With r2SCAN + transition-state theory with a kT/h prefactor, we obtain for an O vacancy near the interface of SiO2 on the (0001) and (000-1) faces of 4H-SiC (3.1 Å into the amorphous SiO2 from interface 1, the Si face, (0001), of 4H-SiC against SiO2, total charge 0, reaction: Si-Si + H2O → Si-OH + H-Si) (remark: one path at one site in one model; a route with other bond changes is lower; more than one step, with one saddle converged; not checked against measurements) a log10(k_forward [s⁻¹]), ZPE included, at 125 °C of -23.5, a log10(k_forward [s⁻¹]), ZPE included, at 400 °C of -8.4, a log10(k_rev/s⁻¹) with zero-point energy correction at 125 °C of -35.6 and a log10(k_rev/s⁻¹) with zero-point energy correction at 400 °C of -15.5. Calculations on a Si dangling bond (backed by two N and one O) near the interface of Si2N2O on Si(001) (3.5 Å into the amorphous Si2N2O from interface 1, total charge 0, reaction: Si• + H2O → Si-OH + H) with HISS + transition-state theory with a kT/h prefactor (remark: one path at one site in one model; the released atom ends up bonded, not free; not checked against measurements) yield a log10(k_forward [s⁻¹]), ZPE included, at 125 °C of -0.9, a log10(k_forward [s⁻¹]), ZPE included, at 400 °C of 5.0, a log10(k_rev/s⁻¹) with zero-point energy correction at 125 °C of -4.0 and a log10(k_rev/s⁻¹) with zero-point energy correction at 400 °C of 3.1. Calculations on vacant N site near the boundary between Al2SiO5 and GaN(0001) (1.5 Å into the GaN from interface 1, the Ga face, (0001), of GaN against Al2SiO5, total charge +1, reaction: the N vacancy + H2 → 2 H on its cations) with HISS + transition-state theory with a kT/h prefactor (remark: one path at one site in one model; not checked against measurements) yield a log10(k_forward [s⁻¹]), ZPE included, at 125 °C of 9.3, a log10(k_forward [s⁻¹]), ZPE included, at 400 °C of 11.0, a log10(k_rev/s⁻¹) with zero-point energy correction at 125 °C of -10.2 and a log10(k_rev/s⁻¹) with zero-point energy correction at 400 °C of -0.5. Calculations on an O vacancy near the interface of Al2O3 on GaN(0001) (0.8 Å into the amorphous Al2O3 from interface 1, the Ga face, (0001), of GaN against Al2O3, total charge 0, reaction: the O vacancy + H2 → 2 H on its cations) with HSE06 + transition-state theory with a kT/h prefactor (remark: one path at one site in one model; not checked against measurements) yield a log10(k_forward [s⁻¹]), ZPE included, at 125 °C of -1.7, a log10(k_forward [s⁻¹]), ZPE included, at 400 °C of 4.5, a log10(k_rev/s⁻¹) with zero-point energy correction at 125 °C of -13.2 and a log10(k_rev/s⁻¹) with zero-point energy correction at 400 °C of -2.3. Calculations on an O vacancy near the interface of amorphous SiO2 on amorphous InGaZnO4 (model 2) (0.5 Å into the amorphous InGaZnO4 from interface 1, total charge +2, reaction: H in the O vacancy + H on a nearby anion → the vacancy + H2) with HSE06 + transition-state theory with a kT/h prefactor (remark: one path at one site in one model; an end point may not be fully relaxed; the reactants have a lower arrangement; not checked against measurements) yield a log10(k_forward [s⁻¹]), ZPE included, at 125 °C of 1.0 and a log10(k_forward [s⁻¹]), ZPE included, at 400 °C of 6.1. With r2SCAN + transition-state theory with a kT/h prefactor, we obtain for a Si DB (back bonds: 2 Ge, 1 Si) near the HfO2/SiO2/Si0.75Ge0.25(001) interface (Si0.75Ge0.25 pseudomorphic to Si) (0.6 Å into the Si0.75Ge0.25 from interface 4, the lower (001) face of Si0.75Ge0.25 against SiO2, total charge 0, reaction: Si-H → bare Si + H in a nearby bond) (remark: one path at one site in one model; the same calculation in HSE06 missed its lab check) a log10(k_forward [s⁻¹]), ZPE included, at 125 °C of -18.1, a log10(k_forward [s⁻¹]), ZPE included, at 400 °C of -5.2, a log10(k_rev/s⁻¹) with zero-point energy correction at 125 °C of 3.4 and a log10(k_rev/s⁻¹) with zero-point energy correction at 400 °C of 7.5. Calculations on a threefold-coordinated Si atom with one dangling bond and three O neighbours, near the interface between SiO2 and Si0.75Ge0.25(110) strained to the Si lattice (4.3 Å into the amorphous SiO2 from interface 2, total charge +1, reaction: Si-H + H on an anion → bare Si + H2) with HISS + transition-state theory with a kT/h prefactor (remark: one path at one site in one model; the same calculation in HSE06 missed its lab check) yield a log10(k_forward [s⁻¹]), ZPE included, at 125 °C of 1.4, a log10(k_forward [s⁻¹]), ZPE included, at 400 °C of 6.3, a log10(k_rev/s⁻¹) with zero-point energy correction at 125 °C of 9.8 and a log10(k_rev/s⁻¹) with zero-point energy correction at 400 °C of 11.3. Calculations on a regular Si-Si bond near the nitrided SiO2/Si(001) interface (1.2 Å into the Si from interface 1, total charge +1, reaction: Si-H-Si → Si-Si + H on a nearby anion) with HISS + transition-state theory with a kT/h prefactor (remark: one path at one site in one model; not checked against measurements) yield a log10(k_forward [s⁻¹]), ZPE included, at 125 °C of -15.7, a log10(k_forward [s⁻¹]), ZPE included, at 400 °C of -3.8, a log10(k_rev/s⁻¹) with zero-point energy correction at 125 °C of -8.6 and a log10(k_rev/s⁻¹) with zero-point energy correction at 400 °C of 0.4. With HISS + transition-state theory with a kT/h prefactor, we obtain for a near-interface Ge dangling bond with three Ge back-bonds at SiO2/Ge(001) (0.7 Å into the Ge from interface 1, total charge +1, reaction: Ge-H + H in a bond of the channel → bare Ge + H2) (remark: one path at one site in one model; not checked against measurements) a log10(k_forward [s⁻¹]), ZPE included, at 125 °C of 1.2, a log10(k_forward [s⁻¹]), ZPE included, at 400 °C of 6.2, a log10(k_rev/s⁻¹) with zero-point energy correction at 125 °C of 3.0 and a log10(k_rev/s⁻¹) with zero-point energy correction at 400 °C of 7.3. Calculations on regular Al-O bond near the a-Al2O3/a-InGaZnO4 interface (0.3 Å into the amorphous InGaZnO4 from interface 1, total charge 0, reaction: among the atoms of Al-O + H2, a step that breaks In-O, Zn-O, Zn-O and H-H and forms Zn-O, Zn-H, Zn-O and O-H) with r2SCAN + transition-state theory with a kT/h prefactor (remark: one path at one site in one model; a more direct path may be much lower; not checked against measurements) yield a log10(k_forward [s⁻¹]), ZPE included, at 125 °C of -9.5, a log10(k_forward [s⁻¹]), ZPE included, at 400 °C of -0.1, a log10(k_rev/s⁻¹) with zero-point energy correction at 125 °C of 2.7 and a log10(k_rev/s⁻¹) with zero-point energy correction at 400 °C of 7.1. Calculations on an N vacancy close to the Si3N4/GaN interface for the two polar orientations of GaN (0.8 Å into the GaN from interface 2, the N face, (000-1), of GaN against Si3N4, total charge +2, reaction: H in the N vacancy → the vacancy + H on a nearby anion) with HSE06 + transition-state theory with a kT/h prefactor (remark: one path at one site in one model; not checked against measurements) yield a log10(k_forward [s⁻¹]), ZPE included, at 125 °C of -9.5, a log10(k_forward [s⁻¹]), ZPE included, at 400 °C of -0.1, a log10(k_rev/s⁻¹) with zero-point energy correction at 125 °C of -30.0 and a log10(k_rev/s⁻¹) with zero-point energy correction at 400 °C of -12.2. Calculations on an N dangling bond bonded to two Si, close to the interface of Si4O5N2 on (001) Si (3.7 Å into the amorphous Si4O5N2 from interface 2, total charge 0, reaction: N-H + H′2 → N-H′ + HH′) with HSE06 + transition-state theory with a kT/h prefactor (remark: one path at one site in one model; not checked against measurements) yield a log10(k_forward [s⁻¹]), ZPE included, at 125 °C of -29.0, a log10(k_forward [s⁻¹]), ZPE included, at 400 °C of -11.6, a log10(k_rev/s⁻¹) with zero-point energy correction at 125 °C of -26.5 and a log10(k_rev/s⁻¹) with zero-point energy correction at 400 °C of -10.2. Calculations on a Si dangling bond (backed by three Si) near the interface of HfO2/SiO2 on Si(001) (model 2) (0.6 Å into the Si from interface 1, the upper (001) face of Si against SiO2, total charge 0, reaction: Si• + H2 → Si-H + H) with HSE06 + transition-state theory with a kT/h prefactor (remark: one path at one site in one model; this method missed its lab check) yield a log10(k_forward [s⁻¹]), ZPE included, at 125 °C of 0.0 and a log10(k_forward [s⁻¹]), ZPE included, at 400 °C of 5.5. Calculations on a Ga dangling bond (backed by two As and one O) near the interface of Al2O3 on Ga-terminated GaAs(001) (0.8 Å into the GaAs from interface 1, the upper cation-terminated (001) face of GaAs against Al2O3, total charge +1, reaction: Ga-H + H on an anion → bare Ga + H2) with r2SCAN + transition-state theory with a kT/h prefactor (remark: one path at one site in one model; not checked against measurements) yield a log10(k_forward [s⁻¹]), ZPE included, at 125 °C of 5.5 and a log10(k_forward [s⁻¹]), ZPE included, at 400 °C of 8.7. With HISS + transition-state theory with a kT/h prefactor, we obtain for a Si dangling bond back-bonded to three N atoms near the interface of Si3N4 on the polar faces of Al0.25Ga0.75N (1.0 Å into the amorphous Si3N4 from interface 2, the N face, (000-1), of Al0.25Ga0.75N against Si3N4, total charge +1, reaction: Si-H + H on an anion → bare Si + H2) (remark: one path at one site in one model; the bonds that change differ from those named; not checked against measurements) a log10(k_forward [s⁻¹]), ZPE included, at 125 °C of -10.5 and a log10(k_forward [s⁻¹]), ZPE included, at 400 °C of -0.7. With r2SCAN + transition-state theory with a kT/h prefactor, we obtain for a near-interface Si dangling bond with three Si back-bonds at Al2O3/Si(001) (0.9 Å into the Si from interface 1, the upper (001) face of Si against Al2O3, total charge 0, reaction: Si• + NH3 → Si-NH2 + H) (remark: one path at one site in one model; the bonds that change differ from those named; the released atom ends up bonded, not free; not checked against measurements) a log10(k_forward [s⁻¹]), ZPE included, at 125 °C of -6.0 and a log10(k_forward [s⁻¹]), ZPE included, at 400 °C of 2.0. Calculations on a regular Si-O bond near the interface of SiO2 on the polar faces of GaN (1.3 Å into the amorphous SiO2 from interface 1, the Ga face, (0001), of GaN against SiO2, total charge 0, reaction: Si-O + H2O → Si-OH + H-O) with r2SCAN + transition-state theory with a kT/h prefactor (remark: one path at one site in one model; an end point may not be fully relaxed; more than one step, with one saddle converged; not checked against measurements) yield a log10(k_forward [s⁻¹]), ZPE included, at 125 °C of -15.8 and a log10(k_forward [s⁻¹]), ZPE included, at 400 °C of -3.8. With r2SCAN + transition-state theory with a kT/h prefactor, we obtain for a regular Ga-O bond near the interface of amorphous SiO2 on β-Ga2O3(010) (1.5 Å into the β-Ga2O3 from interface 1, total charge 0, reaction: Ga-O + H2 → Ga-H + H-O) (remark: one path at one site in one model; not checked against measurements) a log10(k_forward [s⁻¹]), ZPE included, at 125 °C of -3.5, a log10(k_forward [s⁻¹]), ZPE included, at 400 °C of 3.4, a log10(k_rev/s⁻¹) with zero-point energy correction at 125 °C of 4.0 and a log10(k_rev/s⁻¹) with zero-point energy correction at 400 °C of 7.9. Calculations on an O vacancy near the interface of amorphous Al2O3 on amorphous InGaZn4O7 (1.4 Å into the amorphous InGaZn4O7 from interface 2, total charge +1, reaction: H in the O vacancy → the vacancy + H on a nearby anion) with HISS + transition-state theory with a kT/h prefactor (remark: one path at one site in one model; not checked against measurements) yield a log10(k_forward [s⁻¹]), ZPE included, at 125 °C of -11.8 and a log10(k_forward [s⁻¹]), ZPE included, at 400 °C of -1.5.